{"compound": "amorphous Si2N2O with 1.7 NH2, 3.4 OH and 3.4 NH per nm²", "system": "reaction NH2* + aniline → NHPh* + NH3, 1.18 nm² cell, gas at 10 Pa", "method": "transition-state theory on r²SCAN+rVV10", "remark": "not checked against measurements; its edge-sharing tetrahedra may be unusually reactive; one patch of a glass that a learned potential made; the slab has a lower form", "Arrhenius activation energy for product desorption into the gas phase at 250 °C [eV]": 0.29, "log10 of the attempt frequency for desorption of the volatile product in s⁻¹ at 250 °C": 14.9, "base-10 logarithm of the product desorption rate constant in s⁻¹ at 250 °C": 12.1}